DFT results

formula & space group & theory & remark & ω$_{max}$(Γ) [1/cm] \\
\hline
CdHg$_{2}$Zn$_{3}$Se$_{6}$ & P3m1 & PBEsol & without LO-TO splitting & 229 \\